[LAK] RbLi₂P (Pmmn): volume = 23.1 Å³/atom
[DFT-r2SCAN] CuVO₃ (R3c): volume = 9.9 Å³/atom
[DFT-r2SCAN] Zr5Sn2Sb2 (Cmcm): volume = 22.3 Å³/atom
[DFT-r2SCAN] Ba₃TaSb₂As₃ (P6₃/mcm): volume = 31.5 Å³/atom